Simulation summary

[optB88-vdW//rev-vdW-DF2] SiHCl2_ad on the CoSi(100) facet terminated by both Co and Si and already bearing Cl adatoms at an areal density of 8.5 nm⁻², slab area 1.17 × 10⁻¹⁴ cm² per cell (remark: the same calculation in rev-vdW-DF2 missed its lab check on clean surfaces; the surface itself rearranges): formation energy relative to HCl(g), SiH4(g) and H2(g) = -0.95 eV
[r²SCAN] HfSiO4/Si(001) interface with a nearby oxygen vacancy, 7.1 Å into the amorphous HfSiO4 from interface 1, the upper (001) face of Si against HfSiO4, at a site bonded to 2 Hf + 1 Si, Fermi level at the VBM of Si, against O2 molecules (remark: one site in one model; a nearby site is lower; a lower state of another sort isn't counted; not converged with the cell's size; a lower structure may be missing; not checked against measurements): ΔEf, charge state +2 = 4.85 eV
[r²SCAN] an As vacancy near the interface of Al2O3 on Ga-terminated GaAs(001), 4.7 Å into the GaAs from interface 1, the upper cation-terminated (001) face of GaAs against Al2O3, at a site bonded to 4 Ga, Fermi level at the VBM of GaAs, against grey As (remark: one site in one model; the defect moves or rebonds away from this site; not checked against measurements): ΔEf, charge state -2 = 4.89 eV, ΔEf, charge state -3 = 5.49 eV
[optB88-vdW//rev-vdW-DF2] Ru(cyclo[CH2CHCHCHCHCH]) adsorbed on Ru(0001) precovered with 3.9 CO per nm², slab area 1.02 × 10⁻¹⁴ cm² per cell (remark: the same calculation in rev-vdW-DF2 missed its lab check on clean surfaces): formation energy (reference species: Ru(s), CH4(g), H2(g)) = 5.71 eV
[r²SCAN] Al on Si's site near the interface of pseudomorphic Si0.75Ge0.25 on Si(001), 2.1 Å into the Si0.75Ge0.25 from interface 1, at a site bonded to 4 Si, Fermi level at the VBM of Si0.75Ge0.25, against fcc Al and Si (remark: one site in one model; not checked against measurements): ΔEf, charge state -1 = 0.84 eV
[rev-vdW-DF2] OH adsorbed on Ir(111) precovered with 1.9 hfac per nm², 1.61 nm² cell, hfac: hexafluoroacetylacetonate (remark: this method missed its lab check on clean surfaces; the layer rearranges into a higher form than its reference, and a lower one may exist): formation energy relative to H2O(g) and H2(g) = 0.13 eV
[r2SCAN+rVV10//rev-vdW-DF2] BH2 adsorbed on Rh(111) precovered with 1.3 hfac per nm², 1.57 nm² cell, hfac: hexafluoroacetylacetonate (remark: the same calculation in rev-vdW-DF2 missed its lab check on clean surfaces; the slab's lower magnetic state isn't used): formation energy relative to BH3(g) and H2(g) = -2.50 eV
[r2SCAN+rVV10//rev-vdW-DF2] atomic O adsorbed on Si-terminated IrSi(011) (axes b < a < c) precovered with 15.3 Si per nm², slab area 1.57 × 10⁻¹⁴ cm² per cell (remark: the same calculation in rev-vdW-DF2 missed its lab check on clean surfaces; the layer is metastable): formation energy relative to H2O(g) and H2(g) = -1.64 eV, ΔE_ads relative to the clean surface (positive = weaker adsorption) = -1.79 eV
[optB88-vdW//rev-vdW-DF2] SiH2Cl adsorbed on Co-precovered (5.4 nm⁻²) Si-terminated CoSi2(111), slab area 1.12 × 10⁻¹⁴ cm² per cell (remark: the same calculation in rev-vdW-DF2 missed its lab check on clean surfaces): formation energy relative to SiH4(g), HCl(g) and H2(g) = -2.98 eV, ΔE_ads relative to the clean surface (positive = weaker adsorption) = -1.26 eV
[HISS] N vacancy close to the GaN(0001)/Al2SiO5 interface, 3.5 Å into the GaN from interface 2, the N face, (000-1), of GaN against Al2SiO5, at a site bonded to 4 Ga, Fermi level at the VBM of GaN, against N2 molecules (remark: one site in one model; not checked against measurements): ΔEf, charge state +1 = 0.37 eV, ΔEf, charge state 0 = 4.43 eV, ΔEf, charge state -1 = 8.02 eV
[optB88-vdW//rev-vdW-DF2] CH3C(O)CC(CH3)O adsorbed on Al/Rh-terminated RhAl(110) precovered with 5.9 O per nm², 1.01 nm² cell (remark: the same calculation in rev-vdW-DF2 missed its lab check on clean surfaces; the surface itself rearranges): formation energy relative to CH4(g), H2O(g) and H2(g) = 4.07 eV, ΔE_ads relative to the clean surface (positive = weaker adsorption) = -0.06 eV
[rev-vdW-DF2] Al(Me-amd)I adsorbed on Al-terminated NiAl(100), Me-amd: N,N'-dimethylacetamidinate (remark: this method missed its lab check; some starts fell apart, so it may be short-lived): energy of formation from Al(s), CH4(g), NH3(g), HI(g) and H2(g) = -0.56 eV
[RPBE//rev-vdW-DF2] CH2C(CH2)NCH adsorbate on a Ni/Si-terminated NiSi(010) slab (bulk axes b < a < c) (remark: the same calculation in rev-vdW-DF2 missed its lab check): formation energy relative to CH4(g), NH3(g) and H2(g) = 5.47 eV
[HISS] O vacancy near the interface between amorphous Al2O3 and bixbyite In2O3(001), Al2O3 on top, 7.2 Å into the bixbyite In2O3 from interface 2, at a site bonded to 4 In, Fermi level at the VBM of bixbyite In2O3, against O2 molecules (remark: one site in one model; not checked against measurements): ΔEf, charge state +2 = -2.38 eV, ΔEf, charge state +1 = 1.09 eV, ΔEf, charge state 0 = 4.56 eV
[optB88-vdW//rev-vdW-DF2] HfH(NH2)CpCl2 adsorbed on Hf/N-terminated HfN(100) (remark: the same calculation in rev-vdW-DF2 missed its lab check): energy of formation from Hf(s), CH4(g), HCl(g), NH3(g) and H2(g) = -3.54 eV
[RPBE//rev-vdW-DF2] CH3CH(CH2)CH3 adsorbed on Al-terminated γ-TiAl(110) precovered with 4.4 Al(CH3) per nm², 1.37 nm² cell (remark: the same calculation in rev-vdW-DF2 missed its lab check on clean surfaces): formation energy relative to CH4(g) and H2(g) = 3.90 eV, ΔE_ads relative to the clean surface (positive = weaker adsorption) = 0.55 eV